Rb2CaInOF5 (space group No. 107) | DFT-r2SCAN | volume per atom 16.8 A^3/atom